formula & symmetry & case & functional & remark & result \\
\hline
Zr2Te & #12 & (100) slab, t_film = 7.6 Å & LDA & doubtful: it includes the strain energy of another functional's geometry & surface energy 0.92 J/m² \\
monoclinic As2Se3 & P21/c & Te substituting for Se (site 1 of 3), 1 in 24 & PET-OMat-S+D3(BJ) (machine-learned potential) & - & substitution energy 0.35 eV \\
Sc3BiTe2 & I4/mmm & (110) surface, 11.7 Å film & r2SCAN & - & density of states within about 0.2 eV of the Fermi level 0.654 states/eV per atom \\
ordered PbSe0.4Te0.6 & #139 & (100) slab, t_film = 6.7 Å & r2SCAN & - & mean distance to the nearest neighbour 3.004 Å; distance between the film's outermost nuclei 4.575 Å; shortest distance between two atoms 2.793 Å \\
Sc2MnFeCGe2 & #8 & - & PBEsol & - & lattice constant a 10.19 Å; lattice constant b 3.664 Å; lattice constant c 6.489 Å; density 6.019 g/cm³; mean distance to the nearest neighbour 2.105 Å; β of the conventional cell 125.4 ° \\
Mg5LaY2 & #139 & (100) slab, t_film = 7.9 Å & HISS & - & density of states within about 0.2 eV of the Fermi level 0.834 states/eV per atom \\
stannite Cu2ZnGeS4 & I-42m & Nb substituting for Ge, 1 in 5 & SOGGA11 & - & net spin moment of the cell 0.926 μB; largest spin moment on one atom 0.541 μB \\
PdCoO2 delafossite & - & neutral C_i, 28 atoms per supercell & r2SCAN & - & density of states within about 0.4 eV of the Fermi level 0.196 states/eV per atom \\
CuAl2-type Cr2B & - & Mn_Cr, on 1 of 16 sublattice sites & PET-OMat-S (machine-learned potential) & - & substitution energy -0.09 eV \\
CdSiN2 & #122 & (110) slab, t_film = 10.1 Å & r2SCAN & - & electron affinity 3.92 eV \\
Sc3Zr & #59 & - & PBEsol & - & calculated band gap 0.00 eV \\
CrAg7 & #225 & - & r2SCAN+rVV10 & - & density of states within about 0.4 eV of the Fermi level 0.288 states/eV per atom; spin polarisation near the Fermi level -9.20 %; largest spin moment on one atom 4.173 μB \\
MgPb3S2Se2 & #166 & (10-10) slab, t_film = 5.9 Å & PBEsol & - & electron affinity 4.11 eV \\
Ta8Ni & #139 & (110) slab, t_film = 20.2 Å & r2SCAN+rVV10 & - & density of states within about 0.2 eV of the Fermi level 0.964 states/eV per atom \\
Cu2HgGeS3Te & #8 & (010) slab, t_film = 4.0 Å & optB88-vdW & - & electron affinity 4.58 eV \\
AgHg2AlS4 & #121 & - & vdW-DF3-opt1 & - & mean electron effective mass 0.08 electron masses \\